DFT results

At the r2SCAN level, an atomically thin sheet of MnMoO$_{6}$Te shows an ionization potential of 6.44 eV.
According to SCAN+rVV10, an atomically thin sheet of Pt$_{2}$S$_{3}$Se$_{3}$Ta (Cm, no. 8) (2-layer stack) (remark: doubtful) has a work function of 4.61 eV.
At the r2SCAN level, the ordered Ti$_{2}$Ga$_{0.5}$Al$_{0.5}$N (11$\bar{2}$0) surface (P$\bar{6}$m2, no. 187) (film thickness 5.9 Å) shows a work function of 3.25 eV.
At the PBEsol level, In substituting for Sn in CdSnO3 (P21/m) (1 in 6) shows a net spin moment of the cell of 1 μB and a largest spin moment on one atom of 0.172 μB.
At the PBEsol level, the Al$_{2}$CoY (0 0 1) surface (Cmcm, no. 63) (film thickness 3.5 Å) shows a surface energy of 1.84 J/m².
According to r2SCAN, a neutral Sb-on-S antisite (next to 1 Cu and 1 S) in Rb2Ba3Cu2Sb2S10 (C2/m) (38-atom cell) has a calculated widest gap near the Fermi level of 0.637 eV and a calculated gap between filled and empty levels of 0.369 eV.
At the TM level, neutral interstitial Pd (Pd$_\text{i}$) in Au$_{7}$Pd (Fm$\bar{3}$m, no. 225) (periodic cell with 32 atoms) shows a density of states within about 0.4 eV of the Fermi level of 0.317 states/eV per atom.
At the HSE06 level, W3GaAl3Ge2 (C2) (remark: doubtful: it includes the strain energy of another functional's geometry) shows a formation energy of -0.09 eV per atom.
According to r2SCAN, a Cr substitutional on Mn (CrMn) in G-phase Al$_{12}$Mn (1-in-4 replacement) has a lattice constant a of 7.425 Å, a mean distance from the doped site to its 12 nearest neighbours of 2.648 Å and a change in volume per atom of 0.423 %.
At the LDA level, Cu$_{2}$GaNiSc$_{4}$ (R$\bar{3}$m, no. 166) (remark: doubtful: it includes the strain energy of another functional's geometry) shows a formation energy of -0.44 eV per atom.
At the evGW0@r2SCAN level, MoO$_{8}$WZr (Cm, no. 8) shows an onset of strong absorption (10 per μm) of 5.351 eV, a reflectance at 589 nm of 11.19 %, a refractive index at 589 nm of 2.006, an extinction coefficient at 589 nm of 0.000, a refractive index at 193 nm of 2.648 and an extinction coefficient at 193 nm of 1.018.
According to r2SCAN, the (100) surface of Rh4Ni3Ge (I4/mmm) (3.8 Å film) has a net magnetic moment of 0.76 μB per atom.
At the SevenNet-l3i5 (machine-learned potential) level, the (110) surface of HfZr2Ti2N5 (I4mm) (6.6 Å film) shows a surface energy of 1.39 J/m².
At the PET-OMat-S (machine-learned potential) level, ordered FeAsTe$_{0.25}$Se$_{0.75}$ (P1, no. 1) shows a shear modulus (Hill average) of 86.80 GPa, a Young's modulus (Hill average) of 213.9 GPa, a highest zone-centre vibration of the computed cell of 357.5 cm⁻¹, an energy of mixing from FeAsTe and FeAsSe in the P21/c structure of 15.52 meV/atom, a Poisson's ratio (Hill average) of 0.232 and a longitudinal speed of sound in a polycrystal of 5.794 km/s.
At the HSE06+D3(BJ) level, neutral antisite Ge on the Sn sublattice (GeSn) (site 2 of 2) in GeS$_{3}$Se$_{3}$Sn$_{2}$ (P3m1, no. 156) (periodic cell with 36 atoms) shows a calculated widest gap near the Fermi level of 0.868 eV and a calculated gap between filled and empty levels of 0.868 eV.
According to r2SCAN, a neutral vacant S site (VS) (site 1 of 6) in NaP$_{2}$S$_{6}$Y (P$\bar{1}$, no. 2) (periodic cell with 40 atoms) has a mean outward shift of the defect site's first shell of neighbours of -0.254 Å and a largest shift of a host atom of 0.277 Å.